* Pd2Bi [I4/mmm]: PBEsol modulus of rigidity 24 GPa, Young modulus 68 GPa
* Pb8ZrTi7O24 [Pm-3m]: HSE06 volume per atom 12.3 A^3/atom
* Ca7AgV8O16 [C2]: HSE06 (remark: the magnetic order is undecided) net spin moment 0.03 Bohr magnetons per atom
* pyrochlore calcium pyroniobate: G₀W₀@r²SCAN calculated G₀W₀ gap 3.61 eV [measured: Ca2Nb2O7 (phase not stated): band gap = 4.3 eV (powder)]
* manganous phosphate [P21/c]: HSE06 calculated smallest valence-to-conduction band separation at the same k-point 5.01 eV
* Zn2Sn2AsP3 (31-1) [C2]: r2SCAN (remark: may be polar) surface energy per unit area 0.90 J/m2
* AgMgGaTe3 [P-4]: HSE06+D3 calculated smallest valence-to-conduction band separation at the same k-point 1.62 eV, calculated Eg (with SOC) 1.37 eV, density 5.37 g/cm^3, energy relative to competing phases 41 meV per atom
* NaY(SeO4)2 [I-4]: r2SCAN density 4.60 g/cm^3, energy relative to competing phases -13 meV per atom, cohesive energy per atom 4.42 eV atom⁻¹